Calculated properties

## YAuAl in No. 187
DFT-r2SCAN results
average net Bader charge per Y atom: 1.72 e
average net Bader charge per Au atom: -2.55 e
average net Bader charge per Al atom: 0.83 e

## FeF6 in No. 15
r2SCAN+U+rVV10 results
energy above the convex hull: 59 meV atom⁻¹
density: 2.97 g/cm^3

## Cs2RbBAs2 in No. 15
r2SCAN+rVV10 results
energy above the convex hull: 9 meV atom⁻¹
cohesive energy (E_coh): 3.00 eV atom⁻¹
density: 3.85 g/cm^3

## BiScIn2S6 in No. 11
r2SCAN+rVV10 results
computed minimum direct band gap with spin-orbit coupling: 1.88 eV

## Fe2RuI8 in C2/m
r2SCAN+U+rVV10 results
cell volume per atom: 35.9 Å^3/atom

## TiRhAuZn in No. 99
DFT-r2SCAN results
optical absorption per unit volume of a small spherical particle in water between 400 and 700 nm: 14 μm²/μm³
optical absorption per unit volume of a small spherical particle in water between 700 and 1350 nm: 4.6 μm²/μm³

## Co(N2H5)2(SO4)2 in No. 2
r2SCAN+U+rVV10 shifted to the HSE06 gap results
static index of refraction (electronic only): 1.63
ε_∞: 2.65
optical constant n at 589 nm: 1.64
double refraction at long wavelengths: 0.021
Δn at 589 nm: 0.022
reciprocal dispersive power: 74

## C7H5N3O in No. 14
r2SCAN+rVV10 results
energy offset between the first and second valence bands: 0.00 eV